DFT results

| formula | system | functional | remark | result |
|---|---|---|---|---|
| reaction Cu(acac)2* → Cu(CH3C(O)CHC(CH2)O)(acac)* + H* on Al-terminated θ-CuAl2(001) | acac: acetylacetonate | harmonic transition-state theory on r2SCAN+rVV10//rev-vdW-DF2 | the same calculation in rev-vdW-DF2 missed its lab check on barriers; the surface itself rearranges; it probably has a faster way to split | log10(k_1/s⁻¹), forward step, T = 200 °C 0.3; log10(k_1/s⁻¹), forward step, T = 300 °C 2.6; log10(k_1/s⁻¹), forward step, T = 400 °C 4.2 |
| elementary step MoF5* → MoF4* + F* on the Si termination of Mo3Si(110) at 17.7 nm⁻² Mo precoverage | 1.35 nm² surface supercell | harmonic transition-state theory on r2SCAN+rVV10//rev-vdW-DF2 | the same calculation in rev-vdW-DF2 missed its lab check on clean surfaces' barriers; may include the slab's own magnetism; an adsorbed state may be short-lived; it may split as it lands; may be too fast, as any rise to the separated fragments isn't counted; further bonds break past the saddle | log10(k_1/s⁻¹), forward step, T = 200 °C 10.6; log10(k_1/s⁻¹), forward step, T = 300 °C 10.9; log10(k_1/s⁻¹), forward step, T = 400 °C 11.2 |
| surface Rh(CH2CHCH2)(CO)2 splitting into Rh(CH2CHCH2)(CO) and CO, all adsorbed, on Al/Rh-terminated RhAl(110) precovered with 2.0 CH3CH(CH2)CH3 per nm² | 1.01 nm² surface supercell | harmonic transition-state theory on r2SCAN+rVV10//rev-vdW-DF2 | the same calculation in rev-vdW-DF2 missed its lab check on clean surfaces' barriers; the layer rearranges into a higher form than its reference, and a lower one may exist; may be too fast, as any rise to the separated fragments isn't counted | log10(k_1/s⁻¹), forward step, T = 200 °C 9.4; log10(k_1/s⁻¹), forward step, T = 300 °C 10.2; log10(k_1/s⁻¹), forward step, T = 400 °C 10.7; log10 of the reactive sticking probability at 300 °C, assuming no blocking by the layer 0.0 |
| the reaction MoO2F2* → MoOF2* + O* on Mo(110) precovered with 7.1 CH3 per nm² | 1.12 nm² cell | harmonic transition-state theory on optB88-vdW//rev-vdW-DF2 | the same calculation in rev-vdW-DF2 missed its lab check on clean surfaces' barriers; may be too fast, as any rise to the separated fragments isn't counted | log10(k_1/s⁻¹), forward step, T = 200 °C 5.2; log10(k_1/s⁻¹), forward step, T = 300 °C 6.6; log10(k_1/s⁻¹), forward step, T = 400 °C 7.6; log10 of the reactive sticking probability at 300 °C, assuming no blocking by the layer 0.0 |